rutile SnO2 [P42/mnm], Al on Sn's site, in its lowest form at each charge by HSE06 (remark: the supercell may bias an open shell's anisotropy; not checked against measurements) => transition level above the valence band top at a hydrostatic volume change of -1.5% (+1/0) 0.250 eV, transition level above the valence band top at a hydrostatic volume change of +1.5% (+1/0) 0.312 eV, transition level above the valence band top at -2% biaxial strain in the (001) plane (+1/0) 0.256 eV, transition level above the valence band top at +2% biaxial strain in the (001) plane (+1/0) 0.324 eV, transition level above the valence band top at -1% strain under uniaxial stress along [100] in the most favourable orientation (+1/0) 0.285 eV, transition level above the valence band top at +1% strain under uniaxial stress along [100] in the most favourable orientation (+1/0) 0.291 eV
Hf₀.₅Zr₀.₅O₂ in the polar orthorhombic Pca2_1 structure doped with Si at 3.12% of cation sites and containing uncompensated O vacancies at 1.56% of O sites, stress-free, one quasi-random Zr16Hf15SiO63 cell, single domain, axis 1 the long one and 3 along the polarization as counted from fluorite by r²SCAN+rVV10 (remark: not checked against measurements) => piezoelectric constant e33 -1.25 C/m², piezoelectric constant e31 -1.51 C/m², piezoelectric constant e32 -1.60 C/m², piezoelectric constant e15 -0.21 C/m², piezoelectric constant e24 0.68 C/m²